Computed values

CsInSiO4 (Imm2) by r2SCAN meta-GGA -> electron band mass 0.50 m_e